Simulation summary

formula; space group; case; functional; remark; result
PdCoSi4; P4/mmm; -; GGA-PBEsol; -; "a 3.786 Å; cell parameter along the c axis 5.853 Å; density 5.498 g/cm^3; mean NN distance 2.338 Å; d_min(Co–first shell) 2.310 Å; maximum first-shell Co–neighbour separation r_max 2.310 Å"
S4 Sn1 Zr1; P2/m; -2% uniaxial deformation along [001]; PBE+D3(BJ); -; "a 5.792 Å; lattice parameter b 3.655 Å; cell parameter along the c axis 6.283 Å; density 4.226 g/cm^3; mean NN distance 2.558 Å; d_min(S–first shell) 2.556 Å"
K4ZnCSe; R3m; -1% biaxial strain in the (0001) plane; GGA-PBE; -; "a 5.480 Å; cell parameter along the c axis 25.49 Å; density 2.350 g/cm^3; mean NN distance 2.689 Å; d_min(K–first shell) 2.839 Å; maximum first-shell K–neighbour separation r_max 4.078 Å"
Si2 Sn1; I4/mmm; -; GGA-PBEsol; -; "a 3.313 Å; cell parameter along the c axis 10.24 Å; density 5.168 g/cm^3; mean NN distance 2.685 Å"
InGaPSb; Pmm2; +1.2% biaxial strain in the (100) plane; GGA-PBE; -; "a 4.225 Å; lattice parameter b 4.368 Å; cell parameter along the c axis 6.197 Å; density 4.897 g/cm^3; mean NN distance 2.572 Å; d_min(Sb–first shell) 2.681 Å"
Ag1 Ca1 O4 V1; Cmcm; -; PBE+U; -; "a 6.028 Å; lattice parameter b 9.471 Å; cell parameter along the c axis 7.116 Å"
B3 N2 P1; Imm2; -; DFT-LDA; -; "a 2.755 Å; lattice parameter b 8.348 Å; cell parameter along the c axis 3.918 Å; density 3.370 g/cm^3; mean NN distance 1.631 Å"
ordered Ge0.75Si0.25; P3m1; -; DFT-LDA; -; "a 3.929 Å; cell parameter along the c axis 12.90 Å; density 4.736 g/cm^3; mean NN distance 2.403 Å"
ordered BaS0.5Te0.5; R-3m; (0001) biaxial strain, ε = -1.5%; r2SCAN meta-GGA; -; "a 4.679 Å; cell parameter along the c axis 23.78 Å; density 4.798 g/cm^3; mean NN distance 3.301 Å; d_min(S–first shell) 3.248 Å; maximum first-shell S–neighbour separation r_max 3.248 Å"
Ti2PN; P4/mmm; at 12 GPa; GGA-PBE; -; "a 3.228 Å; cell parameter along the c axis 4.585 Å; density 4.891 g/cm^3; mean NN distance 2.282 Å; d_min(Ti–first shell) 2.282 Å; maximum first-shell Ti–neighbour separation r_max 2.292 Å"
Co1 Hf1 Ni1 Si2; I-4m2; (001) biaxial strain, ε = -1.6%; r2SCAN meta-GGA; -; "a 3.629 Å; cell parameter along the c axis 9.818 Å; density 9.049 g/cm^3; mean NN distance 2.350 Å; d_min(Si–first shell) 2.234 Å; maximum first-shell Si–neighbour separation r_max 2.303 Å"
Ag2 Hg1 O7 V2; P-42_1m; -; PBE+U; -; "a 8.874 Å; cell parameter along the c axis 5.314 Å"
ordered TiNiGe0.5Si0.5; P2_1/m; (010) biaxial strain, ε = +0.5%; r2SCAN meta-GGA; -; "a 6.215 Å; lattice parameter b 3.663 Å; cell parameter along the c axis 7.078 Å; density 6.469 g/cm^3; mean NN distance 2.409 Å; d_min(Ni–first shell) 2.285 Å"
TiVGe2Si2; F222; +1.6% uniaxial strain along [100]; GGA-PBE; -; "a 4.905 Å; lattice parameter b 8.335 Å; cell parameter along the c axis 8.569 Å; density 5.693 g/cm^3; mean NN distance 2.560 Å; d_min(Si–first shell) 2.556 Å"
CdZn2Se3; P3m1; -; r2SCAN meta-GGA; -; "a 4.097 Å; cell parameter along the c axis 20.38 Å; density 5.381 g/cm^3; mean NN distance 2.484 Å; d_min(Cd–first shell) 2.602 Å; maximum first-shell Cd–neighbour separation r_max 2.642 Å"
Br1 Mn2 P1; Cm; -2% uniaxial deformation along [100]; GGA-PBE; -; "a 6.657 Å; lattice parameter b 3.653 Å; cell parameter along the c axis 6.504 Å; density 4.649 g/cm^3; mean NN distance 2.387 Å; d_min(P–first shell) 2.313 Å"
Al2 Cd1 Se2 Te2; C2; (001) biaxial strain, ε = -3%; GGA-PBEsol; -; "a 8.054 Å; lattice parameter b 10.82 Å; cell parameter along the c axis 5.946 Å; density 4.995 g/cm^3; mean NN distance 2.490 Å; d_min(Al–first shell) 2.396 Å"
Al3 C3 In1; P-6m2; +1.5% uniaxial deformation along [1-100]; GGA-PBEsol; -; "a 3.435 Å; cell parameter along the c axis 9.420 Å; density 4.048 g/cm^3; mean NN distance 2.022 Å; d_min(Al–first shell) 1.970 Å; maximum first-shell Al–neighbour separation r_max 2.127 Å"
Hf3VCN3; I4mm; -1% biaxial strain in the (001) plane; GGA-PBE; doubtful; "a 4.442 Å; cell parameter along the c axis 9.044 Å; density 11.92 g/cm^3; mean NN distance 2.182 Å; d_min(V–first shell) 2.078 Å; maximum first-shell V–neighbour separation r_max 2.476 Å"
Li2GaAlO4; Pc; +3% biaxial strain in the (001) plane; GGA-PBEsol; -; "a 5.103 Å; lattice parameter b 6.520 Å; cell parameter along the c axis 5.228 Å; density 3.333 g/cm^3; mean NN distance 1.857 Å; d_min(O–first shell) 1.776 Å"
ordered In0.5Ga0.5AlO3; R3; -; GGA-PBE; -; "a 5.083 Å; cell parameter along the c axis 13.58 Å; density 5.485 g/cm^3; mean NN distance 1.939 Å; d_min(O–first shell) 1.902 Å; maximum first-shell O–neighbour separation r_max 2.289 Å"
Nb1 O8 V3; Cmmm; -; GGA-PBEsol; -; "a 6.490 Å; lattice parameter b 6.522 Å; cell parameter along the c axis 5.766 Å; density 5.086 g/cm^3; mean NN distance 1.931 Å"
Ga8Se5S3; P3m1; -4.5% biaxial strain in the (0001) plane; PBE+D3(BJ); -; "a 3.539 Å; cell parameter along the c axis 32.18 Å; density 4.989 g/cm^3; mean NN distance 2.381 Å; d_min(Ga–first shell) 2.327 Å; maximum first-shell Ga–neighbour separation r_max 2.445 Å"
ordered In0.4Ga0.4Al0.2As; R3m; R3m site ordering, fraction of unlike pairs = 43%; GGA-PBEsol; -; "a 4.125 Å; cell parameter along the c axis 50.66 Å; density 5.143 g/cm^3; mean NN distance 2.487 Å"